tetragonal RuRh4Ti5 (P4/mmm, no. 123) / PBEsol (remark: without LO-TO splitting) / maximum zone-center phonon frequency (no LO-TO splitting): 295 1/cm
KSe (Cmce) / PBEsol / min. optical phonon freq. at Γ (imag. as negative): 44.53 1/cm / ⟨ε_∞⟩: 3.907 / static refractive index n(0) averaged over directions: 1.977